{"compound": "Sr3CoC3N3", "space_group": "P6_3/m", "system": "substitutional Fe impurity at the Co site (FeCo), 1/4 substitution", "method": "Hartree-Fock", "net spin moment of the cell [μB]": 1, "largest spin moment on one atom [μB]": 3.442}